First-principles data

Q: What does r2SCAN on r2SCAN+rVV10 geometries give for a surface Co atom (bonded to 9 Co, and to Mo of the adsorbate; 0.2 Å below the adsorbate-free surface's top heavy atom) beside the adsorbed product of the step MoF6 → MoF5* + F* on bare Co(0001) surface (coverage 1.19 per nm²) (remark: the product may have lower forms)?
A: The Bader charge of Co (ground state) is -0.14 e, the Bader charge of Co (with the core hole, counting its charge) is -0.21 e, the local spin moment of Co (ground state) is 1.62 μB and the local spin moment of Co (with the core hole) is 0.30 μB.

Q: What does ωB97M-V//ωB97X-D3(BJ) give for gaseous TeOF4 (name: tetrafluorooxotellurium)?
A: The F 2p share of the extra electron's orbital in the relaxed anion is 46 %, the Te 5s share of the extra electron's orbital in the relaxed anion is 27 %, the Te 5p share of the extra electron's orbital in the relaxed anion is 16 %, the O 2p share of the extra electron's orbital in the relaxed anion is 6 % and the root-mean-square radius of the extra electron's orbital in the relaxed anion is 1.8 Å.

Q: What does HSE06 on r2SCAN+rVV10 geometries give for (La, Al) co-substituted perovskite SrTiO3 (4 La on Sr sites and 4 Al on Ti sites per 8 formula units) (one quasi-random cell, stress-free) (remark: not checked against measurements)?
A: The energy relative to 0.5 perovskite SrTiO3 + 0.5 perovskite LaAlO3 is 63.1 meV per formula unit.

Task: estimate the PBEsol on r2SCAN+rVV10 geometries result for a free-standing (001) slab of tetragonal (P42/nmc) HfO2 with 2 cation layers (indexed on a 3.6 × 3.6 × 5.2 Å cell, bare, held to its symmetry) (remark: not checked against measurements; keeps its phase only while its symmetry is held).
Answer: surface energy (mean of both faces) 1.33 J/m2, energy relative to the bulk monoclinic (P21/c) phase 1187.9 meV per cation and magnitude of the difference between its faces' vacuum levels 0.00 eV